First-principles data

According to WC, tetragonal AsAuCu2S4 (P-42m) has an average volume per atom of 19.6 Å³/atom.
At the LDA level, orthorhombic Mg3Sc3Tl2 (Amm2) shows an average volume per atom of 21.2 Å³/atom.
At the PET-OMat-S (machine-learned potential) level, orthorhombic CrMn2Ni3P3 (Amm2) shows an average volume per atom of 11.5 Å³/atom.
At the PBEsol level, orthorhombic MoNTi (Imma) (-0.5% [010] uniaxial strain) shows an average volume per atom of 11.8 Å³/atom.